DFT results

rSCAN predicts that ε-Ag<sub>3</sub>Sn (+1.6% (010) biaxial strain) has an average DOS within approximately ±0.2 eV of the Fermi level of 0.273 states/eV per atom.

GFN1-xTB (tight binding) predicts that zinc-blende GaP (-1.2% (001) biaxial strain) has an elastic strain energy of 2.212 meV/atom and an average in-plane stress (σ<sub>xx</sub> + σ<sub>yy</sub>)/2 (tensile > 0) of -1.343 GPa.

AM05 predicts that CaH2 in Fm-3m (at 3 GPa) has a lowest ω<sub>opt</sub>(Γ) (< 0 if imaginary) of 737.0 cm^-1.

DFT (PBEsol) gives rhombohedral FeRu in R-3m (remark: not the ground state) a net magnetic moment μ of 0.73 μB per atom.

DFT-LDA gives hexagonal N<sub>3</sub>Ta<sub>2</sub>V in P-6 (remark: doubtful) an average DOS within approximately ±0.2 eV of the Fermi level of 0.186 states/eV per atom.

SCAN gives WC-type CTa a calculated band gap of 0.00 eV.

DFT (PBEsol) predicts that a sheet of PtSe2 (+1% uniaxial strain in its plane, at right angles to a shortest lattice vector) has an electron affinity (EA) of 4.39 eV.

r2SCAN meta-GGA predicts that SnSiO4 in Cc (+1.2% uniaxial strain along [010]) has a volume per atom of 16.5 Å^3/atom.

DFT (PBE) predicts that D023 MnPd<sub>3</sub> (FM state) (remark: doubtful) has an average DOS within approximately ±0.4 eV of the Fermi level of 0.824 states/eV per atom and a spin polarization near the Fermi level of -0.82 %.

PET-OMat-S+D3(BJ) (machine-learned potential) predicts that SnGeSiN4 in Pm (-0.5% uniaxial strain along [100]) has a volume per atom of 12.7 Å^3/atom.

DFT (PBEsol) predicts that tetragonal GeHf<sub>2</sub>SiTe<sub>2</sub> in P-4m2 (remark: doubtful) has a c-axis length of 9.281 Å.

MACE-MPA-0 (machine-learned potential) predicts that tetragonal Cl<sub>6</sub>Cs<sub>2</sub>PbSn in P4/mmm has a Hill shear modulus of 10.62 GPa, an E<sub>VRH</sub> of 27.53 GPa, an elastic constant C<sub>11</sub> of 48.67 GPa, an elastic constant C<sub>12</sub> of 9.16 GPa, an elastic constant C<sub>13</sub> of 9.69 GPa and an elastic constant C<sub>33</sub> of 47.68 GPa.

AM05 predicts that Co3NiSi8 in Pm-3m has a calculated band gap of 0.00 eV.

EAM (force field) gives tetragonal FeNi<sub>6</sub>Pd in P4/mmm an elastic constant C<sub>44</sub> of 103.2 GPa, a ν<sub>VRH</sub> of 0.317, an aggregate compressional wave velocity V<sub>P</sub> of 5.167 km/s, a speed of sound (shear waves, polycrystal) of 2.676 km/s and an elastic Debye temperature θ<sub>D</sub> of 394.6 K.

DFT (PBE) gives GeSi2O6 in C222 (+1% uniaxial strain along [001]) (remark: doubtful) a minimum first-shell coordination distance d<sub>min</sub> of Ge of 1.760 Å and a longest Ge–X distance (X = first-shell neighbor) of 1.760 Å.

PBE+D3(BJ) predicts that monoclinic MgO<sub>2</sub>Zn in Cm (P = 3 GPa) has a directional harmonic mean hole mass ⟨1/m<sub>h</sub>*⟩⁻¹ of 0.883 mₑ.

DFT (PBE) predicts that VPtTe4 in P2/m (+1.5% uniaxial strain along [001]) has an average DOS within approximately ±0.2 eV of the Fermi level of 0.561 states/eV per atom, a spin polarization near the Fermi level of 43.69 % and a largest local spin magnetic moment μ<sub>spin</sub> of 1.546 Bohr magnetons.

MACE-MPA-0 (machine-learned potential) predicts that rhombohedral AgAlSSe in R3m (remark: without LO-TO splitting) has an ω<sub>max</sub>(Γ) of 496 cm^-1.

PET-OMAD-S (machine-learned potential) gives rhombohedral BiAlO3 in R3c (+3.6% shear strain between [0001] and [1-100]) an elastic strain energy of 2.952 meV/atom and a shear stress of 2.331 GPa.

PET-OMat-S (machine-learned potential) predicts that rhombohedral BiClHg<sub>2</sub> in R3m has a lowest ω<sub>opt</sub>(Γ) (< 0 if imaginary) of -40.59 cm^-1.

GFN1-xTB (tight binding) predicts that rhombohedral CoNiSi<sub>4</sub> in R-3m (-2.4% (11-20) biaxial strain) has an elastic strain energy of 9.514 meV/atom and an average in-plane stress (σ<sub>xx</sub> + σ<sub>yy</sub>)/2 (tensile > 0) of -4.686 GPa.

PBEsol+D3 predicts that Mg4CdZnO6 in P2/m (at 4 GPa) has a calculated lowest direct bandgap of 2.674 eV.

PBE+D3(BJ) gives tetragonal BiO<sub>2</sub>TeY in I4mm (uniaxial [100] strain of +1.6%) an elastic strain energy of 2.018 meV/atom and a uniaxial stress (tension positive) of 2.174 GPa.

r2SCAN meta-GGA predicts that PbSrNb2O6 in P4/mmm (-2.4% biaxial strain in the (001) plane) has a volume per atom of 12.9 Å^3/atom.

PET-OMat-S (machine-learned potential) predicts that monoclinic Ag<sub>3</sub>Cu<sub>3</sub>Sn<sub>2</sub> in Pm (uniaxial [001] strain of +1%) has a volume per atom of 17.0 Å^3/atom.

PET-OMAD-S (machine-learned potential) predicts that Nb2Mo in Fmmm has a Hill shear modulus of 44.16 GPa, an E<sub>VRH</sub> of 122.4 GPa, a ν<sub>VRH</sub> of 0.386, an aggregate compressional wave velocity V<sub>P</sub> of 5.048 km/s, a speed of sound (shear waves, polycrystal) of 2.177 km/s and an elastic Debye temperature θ<sub>D</sub> of 286.2 K.

PET-OMat-S (machine-learned potential) gives galena (PbS) in Fm-3m (-1% (001) biaxial strain) a lowest ω<sub>opt</sub>(Γ) (< 0 if imaginary) of 38.69 cm^-1.

DFT (PBE) gives tetragonal Co<sub>2</sub>Fe<sub>2</sub>Ni<sub>3</sub>Pt in P4mm an average DOS within approximately ±0.2 eV of the Fermi level of 0.688 states/eV per atom, a spin polarization near the Fermi level of -51.24 % and a largest local spin magnetic moment μ<sub>spin</sub> of 2.913 Bohr magnetons.

DFT (PBEsol) predicts that tetragonal Ba<sub>2</sub>O<sub>6</sub>TiZr in P4/mmm (+2.4% (001) biaxial strain) has an average in-plane stress (σ<sub>xx</sub> + σ<sub>yy</sub>)/2 (tensile > 0) of 7.604 GPa.

GFN1-xTB (tight binding) predicts that trigonal Mo<sub>3</sub>S<sub>4</sub>Se<sub>4</sub>W in P3m1 (-2% (0001) biaxial strain) (remark: doubtful: it relaxed to a cell whose proportions differ from the given one's by over 8%) has a directional harmonic mean hole mass ⟨1/m<sub>h</sub>*⟩⁻¹ of 1.313 mₑ, an elastic strain energy of 8.747 meV/atom and an average in-plane stress (σ<sub>xx</sub> + σ<sub>yy</sub>)/2 (tensile > 0) of -3.885 GPa.

HSE06@PBE predicts that fluorite-type BaBr<sub>2</sub> in Fm-3m has a calculated lowest direct bandgap of 5.817 eV.

GFN1-xTB (tight binding) predicts that Si2GeSn in P-4m2 (-2% biaxial strain in the (001) plane) has a lowest ω<sub>opt</sub>(Γ) (< 0 if imaginary) of 42.35 cm^-1.